Calculated properties

We ran PBEsol on Nb₂Ru₅Ni (space group Pmmm, No. 47) and found that its formation energy is -0.2 eV atom⁻¹. We ran HLE16 on Cs₂InBiI₆ (space group Fm3̄m, No. 225) (-3% biaxial strain in the (111) plane) and found that its calculated min. direct gap is 1.257 eV. When NaZn₄As₃ (space group R3̄m, No. 166) (+1.6% uniaxial strain along [11-20], other dimensions held) is calculated with PBEsol, the calculated band gap E_g is 0.0 eV. We ran rVV10 on C₄H₂₀B₄I₂N₂O₆ (space group P1̄, No. 2) (at 3 GPa) and found that its mean atomic volume is 9 Å³/atom. We ran rev-vdW-DF2 on ZrHfSnSe₆ (space group P3m1, No. 156) and found that its G_VRH is 21.41 GPa, its VRH Young's modulus is 52.91 GPa, its elastic stiffness c11 is 110.1 GPa, its elastic stiffness c12 is 24.70 GPa and its elastic stiffness c13 is 10.22 GPa. We ran r²SCAN on Si₅C (space group P2/m, No. 10) and found that its minimum first-shell coordination distance d_min of C is 1.628 Å and its longest C bond length in the first coordination shell is 1.628 Å. When Bi₂InS₄I (space group C2/m, No. 12) is calculated with PET-MAD-S 1.6 (machine-learned potential), the mean atomic volume is 27 Å³/atom. When BaAg₂TiSSe₃ (space group Cm, No. 8) is calculated with PBEsol, the hole effective mass (harmonic mean over directions) is 0.328 m_e. We ran B1WC on C₈H₁₂P₄ (space group P1̄, No. 2) (at 3 GPa) and found that its calculated band gap E_g is 2.8 eV. We ran PET-OMAD-S (machine-learned potential) on W₂MoSi₅C₈ (space group R3m, No. 160) (remark: without LO-TO splitting) and found that its highest phonon wavenumber at q = 0 (without LO–TO splitting) is 829 cm⁻¹. When BeMnTe₂ (space group I4̄2d, No. 122) is calculated with PBEsol+SOC (remark: not the ground state), the magnetization M is 1.2 μB/atom. When Ba₂HfNbO₆ (space group Fm3̄m, No. 225) (+1% biaxial strain in the (111) plane) is calculated with PET-OMAD-S (machine-learned potential), the mean atomic volume is 14 Å³/atom.